Simulation summary

When B2 O3 (space group P6₁) (window: 830 1150) is calculated with r2SCAN, the strongest infrared line between 830 and 1150 cm⁻¹ is 848 cm⁻¹, the strength of the strongest infrared line between 830 and 1150 cm⁻¹ is 906 km/mol per formula unit, the strength per volume of all the infrared lines between 830 and 1150 cm⁻¹ is 54.05 km/mol per Å³, the share of the strongest infrared line between 830 and 1150 cm⁻¹ in the strength of all is 17 % and the highest vibration at Γ, without the longitudinal shift is 1276 cm⁻¹.